Q: What does DD-PBE0 on HSE06 geometries give for the Va_As–Zn_Ga pair in cubic gallium arsenide (charge -1, spin 1/2, about Cs symmetry, nucleus: Ga with 4 As at 2.45 to 2.46 Å, 4.14 Å from the atom with the most spin, mean of 2 alike) (remark: this charge is never the stable one)?
A: The atomic spin population (Voronoi partitioning) is 0.028 electrons.

Q: What does PBEsol on HSE06 geometries give for S_O in rutile tin dioxide (charge +1, spin 1/2, about C2v symmetry, nucleus: Sn with 6 O at 2.03 to 2.07 Å, 4.84 Å from the atom with the most spin) (remark: this charge is never the stable one)?
A: The atomic spin population (Voronoi partitioning) is 0.000 electrons.

Task: estimate the r2SCAN on HSE06 geometries result for Al_Y in cubic yttrium oxide in Ia-3 (charge +1, spin 1/2, on the Y site with 6 O at a mean 2.28 Å, about C1 symmetry, nucleus: Y with 6 O at 2.23 to 2.39 Å, 2.23 Å from the atom with the most spin).
Answer: atomic spin population (Voronoi partitioning) -0.014 electrons

Task: estimate the r2SCAN on HSE06 geometries result for the N_O–Al_Hf pair in ferroelectric orthorhombic hafnium oxide (charge -1, spin 1/2, on the O site with 3 Hf at a mean 2.10 Å, about C1 symmetry, nucleus: O with 3 Hf at 2.02 to 2.10 Å, 2.9 Å from the atom with the most spin) (remark: the electron may be partly the host's own).
Answer: atomic spin population (Voronoi partitioning) 0.017 electrons